Computed values

Crystal	Space group	System	Functional	Remark	m_e* [m₀]
PoBiBr	P3m1	-	r²SCAN+D3(BJ)	-	0.14
Ga8SeS7	Cm	-	rev-vdW-DF2	-	0.18
In4GaP2As3	C2	-	DFT-r2SCAN	-	0.04
Ga2Al5N7	C2/m	-	DFT (LDA)	-	0.40
ordered Mg0.5Cd0.125Hg0.125Zn0.25Se	Pm	-	N12	-	0.12
La3BiIn4O12	Pm	-	revTPSS	-	1.12
TiSiO4	I41/a	-	DFT-r2SCAN	doubtful	3.51
ordered ZnTe0.25S0.25Se0.5	Pm	-	DFT-PBEsol	-	0.11
Be6Hg2Mg3ZnTe12	Cm	-	HSEsol	doubtful	0.34
CdSnCl6	R-3	-	DFT-r2SCAN	-	0.51
Tl3SeF	P21/m	-	AM05	-	0.27
ordered Hg0.5Zn0.5Se	Pna21	-	r²SCAN+D4	-	0.05
ordered GaP0.8Sb0.2	Cm	-	DFT-PBEsol	-	0.25
LaZrSbO6	P312	-	DFT-r2SCAN	-	0.59
SrCaGe	F-43m	-	DFT-r2SCAN	-	0.52
InGa2Al2B3P8	P2	-	MGGAC	-	0.49
Sn3S2Se4	-	two-dimensional (2D) nanosheet	WC	-	0.32
Fr3IrF6	Fm-3m	-	r²SCAN+D3(BJ)	-	0.37
MgLa2HfO6	R-3	-	HISS	-	1.48
KRb4AuO2Te	P4/mmm	-	DFT-r2SCAN	-	0.90
Ba4Te3Se	Im-3m	-	DFT-r2SCAN	-	0.31
ordered AlP0.6As0.4	C2	-	HLE17	doubtful	0.39
ordered GaTe0.25Se0.5S0.25	P2/m	-	r²SCAN+D3(BJ)	doubtful	0.35
Cd4Zn2Se3STe2	Cm	-	DFT-r2SCAN	-	0.09